YCuZnP2 in P3m1 was studied in DFT (r2SCAN), where its root-mean-square displacement of Y along one axis at 298 K equals 0.076 Å, its root-mean-square displacement of Cu along one axis at 298 K equals 0.105 Å, its root-mean-square displacement of Zn along one axis at 298 K equals 0.094 Å and its root-mean-square displacement of P along one axis at 298 K equals 0.077 Å.
Y2CuGe4O12 in P-1, #2 was studied in DFT (r2SCAN), where its root-mean-square displacement of Y along one axis at 298 K equals 0.080 Å, its root-mean-square displacement of Cu along one axis at 298 K equals 0.093 Å, its root-mean-square displacement of Ge along one axis at 298 K equals 0.080 Å and its root-mean-square displacement of O along one axis at 298 K equals 0.105 Å.
C8H20Cu3N2O14P4 in P-1, #2 was studied in r2SCAN+rVV10, where its root-mean-square displacement of N along one axis at 298 K equals 0.137 Å, its root-mean-square displacement of H along one axis at 298 K equals 0.206 Å, its root-mean-square displacement of Cu along one axis at 298 K equals 0.103 Å, its root-mean-square displacement of C along one axis at 298 K equals 0.138 Å, its root-mean-square displacement of P along one axis at 298 K equals 0.098 Å and its root-mean-square displacement of O along one axis at 298 K equals 0.121 Å.
Within DFT (r2SCAN), Ca2CuZn2As3 in P63/mmc, #194 is found to have a root-mean-square displacement of Ca along one axis at 298 K of 0.096 Å, a root-mean-square displacement of Cu along one axis at 298 K of 0.098 Å, a root-mean-square displacement of Zn along one axis at 298 K of 0.105 Å and a root-mean-square displacement of As along one axis at 298 K of 0.087 Å.
Within DFT (r2SCAN), carlfriesite (CaTe3O8) is found to have a root-mean-square displacement of Ca along one axis at 298 K of 0.084 Å, a root-mean-square displacement of Te along one axis at 298 K of 0.071 Å and a root-mean-square displacement of O along one axis at 298 K of 0.089 Å.
LiSr4Si4N8F in P4nc, #104 was studied in DFT (r2SCAN), where its root-mean-square displacement of Li along one axis at 298 K equals 0.105 Å, its root-mean-square displacement of Sr along one axis at 298 K equals 0.077 Å, its root-mean-square displacement of Si along one axis at 298 K equals 0.054 Å, its root-mean-square displacement of N along one axis at 298 K equals 0.076 Å and its root-mean-square displacement of F along one axis at 298 K equals 0.096 Å.
Within DFT (r2SCAN), La2SeSF2 in P4mm, #99 is found to have a root-mean-square displacement of La along one axis at 298 K of 0.079 Å, a root-mean-square displacement of Se along one axis at 298 K of 0.082 Å, a root-mean-square displacement of S along one axis at 298 K of 0.089 Å and a root-mean-square displacement of F along one axis at 298 K of 0.100 Å.
Cs2PtH4 in P42/mnm, #136 was studied in DFT (r2SCAN), where its root-mean-square displacement of Cs along one axis at 298 K equals 0.187 Å, its root-mean-square displacement of Pt along one axis at 298 K equals 0.162 Å and its root-mean-square displacement of H along one axis at 298 K equals 0.232 Å.
Ba2Mn2Sb2O in P63/mmc, #194 was studied in r2SCAN+rVV10, where its root-mean-square displacement of Ba along one axis at 298 K equals 0.099 Å, its root-mean-square displacement of Mn along one axis at 298 K equals 0.097 Å, its root-mean-square displacement of Sb along one axis at 298 K equals 0.095 Å and its root-mean-square displacement of O along one axis at 298 K equals 0.100 Å.
Sc2Fe3Si in P63/mmc, #194 was studied in DFT (r2SCAN), where its root-mean-square displacement of Sc along one axis at 298 K equals 0.071 Å, its root-mean-square displacement of Fe along one axis at 298 K equals 0.064 Å and its root-mean-square displacement of Si along one axis at 298 K equals 0.070 Å.
Within DFT (r2SCAN), ZrIr in Cmcm, #63 is found to have a root-mean-square displacement of Zr along one axis at 298 K of 0.067 Å and a root-mean-square displacement of Ir along one axis at 298 K of 0.072 Å.
Within r2SCAN+U, 6H-perovskite Ba3FeIr2O9 is found to have a root-mean-square displacement of Ba along one axis at 298 K of 0.083 Å, a root-mean-square displacement of Fe along one axis at 298 K of 0.069 Å, a root-mean-square displacement of Ir along one axis at 298 K of 0.057 Å and a root-mean-square displacement of O along one axis at 298 K of 0.088 Å.